Computed values

Mo2GaC MAX phase by r²SCAN -> Tc (μ* = 0.10) 12 K, Tc (μ* = 0.16) 7.7 K
BaAuGe3 (No. 107) by PBEsol + SOC -> Tc (μ* = 0.10) 0.28 K, Tc (μ* = 0.16) 0.00 K
CsCl-type YTl (No. 221) by r²SCAN -> Tc (μ* = 0.10) 0.12 K, Tc (μ* = 0.16) 0.00 K
La3MgNi8 (R3m) by r²SCAN -> Tc (μ* = 0.10) 0.00 K, Tc (μ* = 0.16) 0.00 K
CsCl-type IrGa by PBEsol + SOC -> Tc (μ* = 0.10) 0.00 K, Tc (μ* = 0.16) 0.00 K
NiAs-type nickel polonide by PBEsol + SOC -> Tc (μ* = 0.10) 0.73 K, Tc (μ* = 0.16) 0.13 K
CaRh2 (Fd-3m) by r²SCAN -> Tc (μ* = 0.10) 19 K, Tc (μ* = 0.16) 15 K
SrGaSn (P63/mmc) by PBEsol + SOC -> Tc (μ* = 0.10) 0.00 K, Tc (μ* = 0.16) 0.00 K
Mg3Ru2 (No. 213) by r²SCAN -> Tc (μ* = 0.10) 0.00 K, Tc (μ* = 0.16) 0.00 K
Ta2MoRh (No. 225) by PBEsol + SOC -> Tc (μ* = 0.10) 7.9 K, Tc (μ* = 0.16) 4.7 K
ScOsGe (P-62m) by PBEsol + SOC -> Tc (μ* = 0.10) 0.44 K, Tc (μ* = 0.16) 0.00 K
ScNi3Ga2 (No. 194) by r²SCAN -> Tc (μ* = 0.10) 0.00 K, Tc (μ* = 0.16) 0.00 K
Ti8C5 (R-3m) by r²SCAN -> Tc (μ* = 0.10) 0.00 K, Tc (μ* = 0.16) 0.00 K
Sc3IrZn3Ge2 (No. 189) by r²SCAN -> Tc (μ* = 0.10) 1.3 K, Tc (μ* = 0.16) 0.30 K
L12 scandium trialuminide by r²SCAN -> Tc (μ* = 0.10) 0.00 K, Tc (μ* = 0.16) 0.00 K
Ba3Pd2Zn2 (No. 71) by r²SCAN -> Tc (μ* = 0.10) 0.89 K, Tc (μ* = 0.16) 0.25 K